## calcium tin oxide Ca6SnO8 (Fm-3m)
GGA-PBEsol results
calculated largest spacing between adjacent energy levels near the Fermi level: 3.251 eV
calculated energy gap between occupied and unoccupied states: 3.251 eV

## MoCu (P4/mmm), (110) surface, 3.6 Å film
PET-OMAD-S (machine-learned potential) results
surface energy σ: 2.13 J/m²